Calculated properties

(Mg, W) co-doped rutile TiO2 with 1 Mg and 1 W on Ti sites in 8 formula units, minimum-energy configuration among those tried, relaxed to σ = 0, SG P1, ideal rutile axes a ≤ b, one domain, 0 K, constant strain | r2SCAN+rVV10 with PBEsol's Born charges and ε∞ (remark: this method missed its lab check; the cell is polar, so this may be a frozen ferroelectric's response; undoped rutile TiO2 comes out much too soft) | mean static dielectric constant ε0: 89.9 | total (electronic + ionic) dielectric constant along a: 89.5 | εb(0): 103 | static permittivity parallel to the c axis: 77.6
O-deficient, In-doped monoclinic ZrO2 (P21/c), 6.25% of cation sites holding In and 1.56% of O sites empty for charge neutrality, epitaxially strained to the (001) plane of the polar phase at -2% biaxial strain, in its own lowest-energy orientation, single Zr30In2O63 SQS | DFT (r2SCAN) (remark: not checked against measurements) | average low-frequency dielectric constant at constant strain: 18.8 | zero-frequency out-of-plane permittivity, strain-clamped, with the long axis along the film normal and an in-plane twofold axis: 16.1 | tr(ε∞)/3: 4.82 | smallest eigenvalue of the static εr tensor at zero strain change: 15.8 | second-largest principal static permittivity at constant strain: 19.9 | maximum principal static dielectric constant, strain-clamped: 20.7
tetragonal (P42/nmc) Hf0.5Zr0.5O2 with Al on 6.25% of the cation sites and compensating vacancies on 1.56% of the O sites, clamped to the polar phase's (001) plane at -1% biaxial strain, in its own lowest orientation, one quasi-random Hf15Zr15Al2O63 cell | DFT-PBEsol (remark: the same calculation in r2SCAN+rVV10 missed its lab check; functionals disagree widely) | average low-frequency dielectric constant at constant strain: 71.6 | clamped out-of-plane static dielectric constant with the c axis lying in the film plane: 78.7 | smallest eigenvalue of the static εr tensor at zero strain change: 19.5 | second-largest principal static permittivity at constant strain: 64.5 | maximum principal static dielectric constant, strain-clamped: 130.9
ZrO2 in the tetragonal P42/nmc phase with 3.12% titanium substitution on the cation sublattice, unstressed, disorder represented by a single Zr31TiO64 quasirandom cell | DFT-PBEsol (remark: the same calculation in r2SCAN+rVV10 missed its lab check) | average low-frequency dielectric constant at constant strain: 50.9 | smallest eigenvalue of the static εr tensor at zero strain change: 20.1 | second-largest principal static permittivity at constant strain: 65.7 | maximum principal static dielectric constant, strain-clamped: 67.1